Calculations on a surface Zr atom (bonded to 6 O, and to Br of the adsorbate; 0.8 Å below the adsorbate-free surface's top heavy atom) beside reacted Br2 (split into Br (on Zr) and Br (on O and Zr)) on bare monoclinic ZrO2(-111) (coverage 0.75 per nm²) with r2SCAN+rVV10 (remark: other products may be lower) yield a shortest bond length Zr-O of 1.99 Å, a longest bond length Zr-O of 2.25 Å and a bond length Zr-Br (to the adsorbate) of 3.10 Å.